Calculated properties

DFT-r2SCAN gives LiH₃As₂O₇ in C2/m, monoclinic a hole effective mass perpendicular to the bc plane of 12 mₑ and a c-axis hole effective mass of 21 mₑ.